Simulation summary

magnesium vanadium nitride (Mg4VN4) (P-43m, cubic), (110) in-plane biaxial strain of +2.4%, no out-of-plane cell relaxation | PBEsol | ⟨dNN⟩: 2.072 Å | shortest N–neighbor distance in the first coordination shell: 2.005 Å | longest N–X distance (X = first-shell neighbor): 2.177 Å
barium yttrium tantalum oxide (Ba2YTaO6) (P4/mmm, tetragonal), uniaxial [110] strain of +2%, laterally clamped | PBEsol | ⟨dNN⟩: 2.215 Å | shortest Y–neighbor distance in the first coordination shell: 2.106 Å | longest Y–X distance (X = first-shell neighbor): 2.311 Å
Cd3SnSe4 (Cmmm), on the lattice of Cd3ZnSe4 | PBEsol | ⟨dNN⟩: 2.757 Å | mean Sn-site bond distance (CN = 2): 2.831 Å
PtNi3SiGe3 (Pm, monoclinic), under +1.5% shear between [100] and [010] | PBE | ⟨dNN⟩: 2.373 Å | shortest Si–neighbor distance in the first coordination shell: 2.330 Å | longest Si–X distance (X = first-shell neighbor): 2.840 Å
VO2 (Pnma), +3.6% shear strain between [100] and [001] | PBEsol | ⟨dNN⟩: 1.790 Å | shortest V–neighbor distance in the first coordination shell: 1.749 Å | longest V–X distance (X = first-shell neighbor): 1.940 Å
Ga3TeSeS, sheet, +3% biaxial strain in its plane | r²SCAN | ⟨dNN⟩: 2.457 Å | thickness between the outermost atoms: 5.094 Å | shortest Te–neighbor distance in the first coordination shell: 2.659 Å | longest Te–X distance (X = first-shell neighbor): 2.707 Å
gallium telluride (GaTe), free-standing 2D crystal, in the GaSe lattice | PBE | ⟨dNN⟩: 2.540 Å | thickness between the outermost atoms: 5.294 Å | mean Te-site bond distance (CN = 3): 2.622 Å
YSc2In2N5 (R-3m), +2% uniaxial strain along [1-100], other dimensions held | PBEsol | ⟨dNN⟩: 2.308 Å | shortest Y–neighbor distance in the first coordination shell: 2.356 Å | longest Y–X distance (X = first-shell neighbor): 2.366 Å